Computed values

r2SCAN+U predicts that a neutral O vacancy in monoclinic Rb2CoWTe2O12 (C2/m, monoclinic) (O-rich conditions) has an E_f of 1.1 eV. DFT-r2SCAN gives a neutral O vacancy in tetragonal ZnTa2O6 (P4_2/mnm, tetragonal) (O-rich conditions) an E_f of 5.7 eV. DFT-r2SCAN predicts that a neutral Si vacancy in triclinic La4Si4O13 (P-1, triclinic) (Si-rich conditions) has an E_f of 1.4 eV. DFT-r2SCAN gives a neutral O vacancy in SrLaMgAsO6 (R3) (O-rich) an E_f of 4.7 eV. DFT-r2SCAN predicts that a neutral O vacancy in orthorhombic NaSr5Zn6O12 (Pmn2_1, orthorhombic) (O-rich conditions) has an E_f of 0.9 eV. DFT-r2SCAN predicts that a neutral At vacancy in AgCd26Se26At (F-43m) (At-rich) has an E_f of 2.1 eV. DFT-r2SCAN gives a neutral O vacancy in rhombohedral KSr15MgAl7Nb8O48 (R3m, rhombohedral) (O-rich conditions) an E_f of 0.3 eV. r2SCAN+U gives a neutral O vacancy in tetragonal BaSr3Fe2Ti2O12 (P4/mmm, tetragonal) (O-rich conditions) an E_f of 0.4 eV. r2SCAN+rVV10 gives a neutral Zn vacancy in Hf6PdZn (Pm-3) (Zn-rich) an E_f of 3.4 eV. DFT-r2SCAN gives a neutral Mn vacancy in L21 Pd2MnAl (Mn-rich conditions) an E_f of 1.3 eV. r2SCAN+rVV10 gives a neutral Te vacancy in orthorhombic Sr9Bi2Te6 (Cmc2_1, orthorhombic) (Te-rich conditions) an E_f of 4.5 eV. r2SCAN+rVV10 gives a neutral Te vacancy in K16Hg5Te8 (P4/mmm) (Te-rich) an E_f of 2.7 eV. DFT-r2SCAN predicts that a neutral Ni vacancy in tetragonal TaNiPt (I4mm, tetragonal) (Ni-rich conditions) has an E_f of 1.5 eV. DFT-r2SCAN gives a neutral O vacancy in orthorhombic Cu2W4O11Te2 (Cmcm, orthorhombic) (O-rich conditions) an E_f of 4.4 eV. DFT-r2SCAN gives a neutral In vacancy in hexagonal InTi4N3 (P6_3/mmc, hexagonal) (In-rich conditions) an E_f of 1.9 eV. DFT-r2SCAN predicts that a neutral Cu vacancy in La3CuSnSe3 (Cc) (Cu-rich) has an E_f of 0.2 eV. DFT-r2SCAN gives a neutral N vacancy in hexagonal SiB2N3 (P-6, hexagonal) (N-rich conditions) an E_f of 4.5 eV. DFT-r2SCAN gives a neutral O vacancy in Pb3Ru4O13 (Pmma) (O-rich) an E_f of 1.6 eV. r2SCAN+rVV10 predicts that a neutral Te vacancy in orthorhombic LiBa4BiTe3 (Pmmn, orthorhombic) (Te-rich conditions) has an E_f of 4.7 eV. DFT-r2SCAN gives a neutral Fe vacancy in tetragonal FeOsAl4 (I4_1/amd, tetragonal) (Fe-rich conditions) an E_f of 1.6 eV. r2SCAN+rVV10 gives a neutral Se vacancy in monoclinic LiSr3AlAs2Se2 (P2/m, monoclinic) (Se-rich conditions) an E_f of 5.2 eV. DFT-r2SCAN predicts that a neutral Zn vacancy in BiZnAsO6 (P-31c) (Zn-rich) has an E_f of 6.1 eV. DFT-r2SCAN predicts that a neutral N vacancy in Zr5MoN6 (C2/m) (N-rich) has an E_f of 2.8 eV. DFT-r2SCAN gives a neutral Lu vacancy in Lu2O3 (Ia-3) (Lu-rich) an E_f of 13.9 eV. r2SCAN+U predicts that a neutral O vacancy in NiTeO3 (P63) (O-rich) has an E_f of 3.5 eV. DFT-r2SCAN predicts that a neutral C vacancy in monoclinic Y2Cr2C3 (C2/m, monoclinic) (C-rich conditions) has an E_f of 1.4 eV. r2SCAN+rVV10 predicts that a neutral Mg vacancy in orthorhombic Mg2MnN2 (Immm, orthorhombic) (Mg-rich conditions) has an E_f of 1.5 eV. DFT-r2SCAN gives a neutral O vacancy in tetragonal RbBa7Sc4Nb4O24 (P-4m2, tetragonal) (O-rich conditions) an E_f of 0.2 eV. DFT-r2SCAN gives a neutral O vacancy in alpha-LiGaO2 (O-rich conditions) an E_f of 5.6 eV. r2SCAN+U gives a neutral O vacancy in monoclinic Li4HfTiO6 (C2, monoclinic) (O-rich conditions) an E_f of 6.6 eV. DFT-r2SCAN gives a neutral N vacancy in trigonal MnScHf3N5 (P3m1, trigonal) (N-rich conditions) an E_f of 3.0 eV. r2SCAN+U gives a neutral O vacancy in trigonal NiTiTeO6 (P-31c, trigonal) (O-rich conditions) an E_f of 2.9 eV.